First-principles data

24R-SiC by vdW-DF-C09 -> formation energy -0.3 eV/atom [experimental value: SiC (phase not stated): formation enthalpy = -65.3 kJ/mol, or -0.338 eV/atom (298 K, marked uncertain)]
Ga$_5$AlSb$_6$ (space group C222), -4.5% equibiaxial strain in (001) by PET-MAD-S 1.6 (machine-learned potential) -> energy relative to the unstrained cell 30.11 meV/atom, mean in-plane stress, positive in tension -4.030 GPa
TiMoN$_2$ (space group P-3m1), in the unit cell of ZrMoN$_2$ by DFT-PBEsol -> mean distance to the nearest neighbour 2.222 Å, mean distance from the Ti site to its 6 nearest neighbours 2.212 Å
Fe$_2$CoAg (space group Pmmm) by PET-OMat-S (machine-learned potential) (remark: without LO-TO splitting) -> highest zone-center phonon 253 cm-1
InBN$_2$ (space group Pmma) by rev-vdW-DF2 -> density 5.036 g/cm³, mean distance to the nearest neighbour 1.608 Å, lattice constant a 6.394 Å, lattice constant b 2.844 Å, lattice constant c 5.571 Å, mean distance from the In site to its 3 nearest neighbours 2.037 Å
Ru$_2$Cu$_3$Al$_3$ (space group P-6m2) by DFT (LDA) -> volume 14 Å³/atom
HfAuGa (space group P-6m2) by revPBE -> density of states within about 0.2 eV of the Fermi level 0.498 states/eV per atom
In$_2$AlP$_2$Sb (space group Imm2), (100) in-plane biaxial strain of +1.5%, no out-of-plane cell relaxation by DFT-PBE -> energy relative to the unstrained cell 4.794 meV/atom, mean in-plane stress, positive in tension 1.815 GPa
Zn4Te3S (space group Cm), +3% uniaxial strain along [010] by MS2 -> computed band gap 0.8 eV
ScAlO3 perovskite (space group Pnma), +3% uniaxial strain along [001] by rigid-ion Morse (force field) -> energy relative to the unstrained cell 8.709 meV/atom, uniaxial stress, positive in tension 9.677 GPa
LiAg$_2$ (space group P6/mmm) by DFT (r2SCAN) -> density of states within about 0.2 eV of the Fermi level 0.274 states/eV per atom, mean Fermi velocity 11.67 10⁵ m/s
Ni$_4$FeRu$_3$ (space group R-3m), pressure: 5 GPa by DFT-PBEsol -> density of states within about 0.2 eV of the Fermi level 1.444 states/eV per atom, spin polarisation near the Fermi level -14.18 %, largest spin moment on one atom 2.482 μB
ZrNbN$_2$ (space group P4/mmm), -2% strain applied along the [110] axis by DFT-PBE -> density of states within about 0.2 eV of the Fermi level 0.443 states/eV per atom, energy relative to the unstrained cell 8.337 meV/atom, uniaxial stress, positive in tension -12.26 GPa
zincblende SnC (space group F-43m), -0.8% strain applied along the [110] axis by HSE06@PBE -> computed smallest direct gap 1.522 eV
Sn (space group Imma) by DFT-PBEsol -> density 7.343 g/cm³, mean distance to the nearest neighbour 3.020 Å, lattice constant a 5.655 Å, lattice constant b 5.993 Å, lattice constant c 3.168 Å, mean distance from the Sn site to its 6 nearest neighbours 3.087 Å [experimental value: Sn (β, white, I41/amd): density = 7298 kg/m³ (298 K)]
NbIn7 (space group Im-3m) by DFT-PBE -> formation energy 0.2 eV/atom
W$_2$MoSi$_6$ (space group C2/m), +0.75% equibiaxial strain in (001) by revPBE -> computed band gap 0.0 eV
CaAl$_2$ZrO$_6$ (space group R32) by MACE-MPA-0 (machine-learned potential) -> lowest optical phonon at the zone centre (negative if imaginary) -209.8 cm⁻¹
AuCu3-type ScPd$_3$ by RPBE -> computed band gap 0.0 eV
ordered Ge$_{0.5}$Sn$_{0.25}$Si$_{0.25}$O$_2$ (space group Immm), -1.6% equibiaxial strain in (010) by DFT-PBEsol -> hole mass (harmonic mean over directions) 1.301 m_e, energy relative to the unstrained cell 10.40 meV/atom, mean in-plane stress, positive in tension -10.52 GPa
AsI$_3$, 2D sheet, +1% in-plane biaxial strain by WC -> computed band gap 2.2 eV
PbSi$_2$C$_2$Sn (space group P3m1) by DFT-PBEsol -> volume 17 Å³/atom
InGaO3 (space group Cm), +3% uniaxial strain along [010] by DFT-PBEsol -> electron effective mass 0.17 m_e
ordered Ga$_{0.25}$Al$_{0.75}$N (space group Pm), Pm-type order, 38% pairs of dissimilar atoms by DFT-PBEsol -> volume 11 Å³/atom
cubic Cs$_3$AlF$_6$, under uniaxial strain of +1% in the [110] direction, other dimensions fixed by DFT-PBEsol (remark: without LO-TO splitting) -> highest zone-center phonon 549 cm-1
TiYO3 (space group P3m1), at 10 GPa by DFT-PBEsol -> density of states within about 0.2 eV of the Fermi level 0.402 states/eV per atom, spin polarisation near the Fermi level 84.53 %, largest spin moment on one atom 0.826 μB [experimental value: TiYO3 (Pnma) at ambient pressure: ordered moment = 0.77 μB (powder, for Ti, low temperature, neutron diffraction)]
ordered In$_{0.5}$Al$_{0.5}$As$_{0.5}$Sb$_{0.5}$ (space group Pmm2), +2.4% strain applied along the [001] axis by DFT-PBEsol -> lowest optical phonon at the zone centre (negative if imaginary) 55.48 cm⁻¹
SnGeO3 (space group C2/m), +0.75% biaxial strain in the (001) plane by r²SCAN+D3(BJ) -> volume 14 Å³/atom
TaWAl$_2$N$_4$ (space group P3m1) by revPBE (remark: doubtful: it includes the strain energy of another functional's geometry) -> formation energy -0.5 eV/atom
HfSi3O8 (space group P3m1) by DFT (LDA) -> formation energy -3.2 eV/atom
AlTaS$_4$ (space group Cmmm), +2% strain applied along the [100] axis by DFT-PBEsol -> density of states within about 0.2 eV of the Fermi level 0.166 states/eV per atom, energy relative to the unstrained cell 5.521 meV/atom, uniaxial stress, positive in tension 4.672 GPa
Ga3PAsSb (space group P3m1) by DFT-PBEsol -> lattice constant a 4.058 Å, lattice constant c 9.971 Å, density 5.102 g/cm³, mean distance to the nearest neighbour 2.439 Å